| formula | symmetry | method | remark | mixing energy relative to Ga$_4$NAs$_2$Sb and Ga$_4$NP$_2$Sb in the I$\bar{4}$2m structure [meV per atom] |
|---|---|---|---|---|
| As1 Ga4 N1 P1 Sb1 | No. 5 | HSEsol | doubtful: it includes the strain energy of another functional's geometry | -0.776 |